First-principles data

formula & space group & system & method & remark & result \\
\hline
BST50 (BaSrTi$_{2}$O$_{6}$) & Fm$\bar{3}$m & -4.5% uniaxial strain along [111] & GGA-PBE & - & mean electron effective mass 0.51 m_e \\
Ba$_{2}$HfO$_{6}$Pb & I4/m & - & SevenNet-l3i5 (machine-learned potential) & without LO-TO splitting & highest zone-center phonon frequency 712 cm-1 \\
ordered InTe$_{0.5}$S$_{0.5}$ & Fmmm & +3% biaxial strain in the (010) plane & r²SCAN & - & theoretical band gap 0.50 eV \\
GeIScSe$_{2}$ & I$\bar{4}$m2 & - & GGA-PBEsol & - & shear modulus (Hill average) 13.40 GPa; Young's modulus (Hill average) 36.50 GPa; elastic constant C11 52.18 GPa; elastic constant C12 36.85 GPa; elastic constant C13 33.56 GPa \\